First-principles data

* Cd2HgMgSSe3 in Pm: PBEsol direction-averaged hole mass m_h (harmonic mean) 0.193 m_e, Hill-averaged shear modulus G_H 14.86 GPa, Young's modulus (Voigt–Reuss–Hill average) 40.69 GPa, highest Γ-point phonon frequency of the simulation cell 319.2 cm-1, mixing enthalpy with respect to Pm Cd3MgSSe3 and Pm Hg3MgSSe3 3.033 meV atom⁻¹, ν_VRH 0.369
* baria (BaO) in P63/mmc: PBEsol volume per atom 24.4 Å³ per atom